HSE06 on r2SCAN geometries predicts that a Zn atom (neighbours O at 1.91, 2.06, 2.06 and 2.22 Å; H at 1.61 Å; nearest metal In at 2.94 Å; 1.61 Å from the defect) at interstitial H (charge 0; as H on metal; nearest metals Zn at 1.6 Å, In at 2.0 Å, Zn at 2.5 Å, Zn at 2.7 Å and Ga at 3.0 Å) in a-InGaZnO$_4$ (remark: a learned potential made the glass; the structure isn't a minimum in HSE06; the isotropic part lacks core polarization; this form is never the stable one in HSE06) has a ⁶⁷Zn isotropic hf coupling of -5.4 MHz, a ⁶⁷Zn hyperfine coupling A$_{xx}$ (smallest-magnitude principal value) of -11.9 MHz, a principal ⁶⁷Zn hyperfine coupling constant of intermediate magnitude of 17.0 MHz and a ⁶⁷Zn hyperfine tensor eigenvalue of greatest magnitude of -21.2 MHz.